Calculated properties

[HSE] orthorhombic NiPb2N2 (No. 69): maximum local spin moment = 1.327 μ_B
[HSE06+D3(BJ)] orthorhombic TbSBr (No. 59) (remark: not the ground state): maximum local spin moment = 5.990 μ_B
[r²SCAN] orthorhombic VMgO3 (No. 63), uniaxial [001] strain of -3%, laterally clamped: maximum local spin moment = 0.783 μ_B, ΔE vs. the undeformed cell = 9.985 meV per atom, tension-positive uniaxial stress = -7.827 GPa
[r²SCAN+D3(BJ)] orthorhombic CuBaO2 (No. 63): maximum local spin moment = 0.567 μ_B
[GGA-PBEsol] ZrV2O4 (Imma), on the lattice of TiV2O4: maximum local spin moment = 1.837 μ_B
[GGA-PBEsol] V2Ag5Au3 (Amm2) (remark: doubtful: two programs disagree under PBEsol): maximum local spin moment = 1.452 μ_B, mixing energy relative to VAu4 and VAg4 in the I4/mmm structure = -15.07 meV per atom
[HSE] Ca2IrNiO6 (I4/m) (remark: doubtful: the run may have ended in a false, metastable or unconverged electronic or spin state): maximum local spin moment = 1.036 μ_B
[HSE] monoclinic FeCaOS (No. 4) (remark: doubtful: differences from other cells or methods may come from unequal k-meshes, smearings or other settings): maximum local spin moment = 3.325 μ_B